{"compound": "FePdNi", "space_group": "I4mm", "method": "DFT-PBEsol", "remark": "without LO-TO splitting", "highest zone-center phonon frequency [cm-1]": 280}
{"compound": "Fe2CoNi", "space_group": "Pmmm", "method": "MACE-MPA-0 (machine-learned potential)", "remark": "without LO-TO splitting", "highest zone-center phonon frequency [cm-1]": 223}
{"compound": "Sc3AsTe", "space_group": "P2_1/m", "method": "PET-OMat-S (machine-learned potential)", "remark": "without LO-TO splitting", "highest zone-center phonon frequency [cm-1]": 262}
{"compound": "IrPd8", "space_group": "I4/mmm", "method": "SevenNet-0 (machine-learned potential)", "remark": "without LO-TO splitting", "highest zone-center phonon frequency [cm-1]": 163}
{"compound": "Ru2IrCo", "space_group": "P-6m2", "method": "DFT-PBEsol", "remark": "without LO-TO splitting", "highest zone-center phonon frequency [cm-1]": 286}
{"compound": "Mg2GeSiN4", "space_group": "Pmn21", "method": "DFT-PBEsol", "remark": "without LO-TO splitting", "highest zone-center phonon frequency [cm-1]": 856}
{"compound": "Fe7Co2", "space_group": "P-3m1", "method": "MEAM (force field)", "remark": "without LO-TO splitting", "highest zone-center phonon frequency [cm-1]": 292}
{"compound": "Pt3Pd7", "space_group": "C2/m", "method": "PET-OMat-S (machine-learned potential)", "remark": "without LO-TO splitting", "highest zone-center phonon frequency [cm-1]": 208}
{"compound": "Ir5CoAl4", "space_group": "P4/mmm", "method": "PET-OMat-S (machine-learned potential)", "remark": "without LO-TO splitting", "highest zone-center phonon frequency [cm-1]": 424}
{"compound": "Y2CuTe", "space_group": "Cmcm", "method": "PET-OMat-S (machine-learned potential)", "remark": "without LO-TO splitting", "highest zone-center phonon frequency [cm-1]": 174}
{"compound": "LaYAgCu", "space_group": "P4mm", "method": "SevenNet-l3i5 (machine-learned potential)", "remark": "without LO-TO splitting", "highest zone-center phonon frequency [cm-1]": 140}
{"compound": "Nb8Pd", "space_group": "Fmmm", "method": "DFT-PBEsol", "remark": "without LO-TO splitting", "highest zone-center phonon frequency [cm-1]": 215}
{"compound": "Ti4TaRu", "space_group": "C2/m", "method": "DFT-PBEsol", "remark": "without LO-TO splitting", "highest zone-center phonon frequency [cm-1]": 270}
{"compound": "ZrPtZn2", "space_group": "F-43m", "method": "DFT-PBEsol", "remark": "without LO-TO splitting", "highest zone-center phonon frequency [cm-1]": 210}
{"compound": "Ti3VAl2N2", "space_group": "P3m1", "method": "PET-MAD-S 1.6 (machine-learned potential)", "remark": "without LO-TO splitting", "highest zone-center phonon frequency [cm-1]": 594}
{"compound": "Ba2MnB2O6", "space_group": "C2/m", "method": "PET-OMat-S (machine-learned potential)", "remark": "not the ground state; without LO-TO splitting", "highest zone-center phonon frequency [cm-1]": 1177}
{"compound": "RuCoPbO6", "space_group": "P312", "method": "CHGNet 0.3.0 (machine-learned potential)", "remark": "without LO-TO splitting", "highest zone-center phonon frequency [cm-1]": 465}
{"compound": "Fr2SnI4", "space_group": "I4/mmm", "method": "PET-MAD-S 1.6+D3(BJ) (machine-learned potential)", "remark": "without LO-TO splitting", "highest zone-center phonon frequency [cm-1]": 103}
{"compound": "Au5Ag4In2", "space_group": "Pbam", "method": "SevenNet-l3i5 (machine-learned potential)", "remark": "without LO-TO splitting", "highest zone-center phonon frequency [cm-1]": 152}
{"compound": "MoCo8", "space_group": "I4/mmm", "method": "DFT (r2SCAN)", "remark": "doubtful; without LO-TO splitting", "highest zone-center phonon frequency [cm-1]": 274}
{"compound": "BaLaPd2Sb2", "space_group": "P-3m1", "method": "DFT-PBEsol", "remark": "without LO-TO splitting", "highest zone-center phonon frequency [cm-1]": 191}
{"compound": "Ga2AlNP2", "space_group": "I-4m2", "method": "DFT-PBEsol", "remark": "without LO-TO splitting", "highest zone-center phonon frequency [cm-1]": 513}
{"compound": "Ca2ZrO4", "space_group": "Pbam", "method": "rigid-ion Morse (force field)", "remark": "without LO-TO splitting", "highest zone-center phonon frequency [cm-1]": 767}
{"compound": "Ag4SiSe4", "space_group": "Cm", "method": "DFT-PBEsol", "remark": "without LO-TO splitting", "highest zone-center phonon frequency [cm-1]": 392}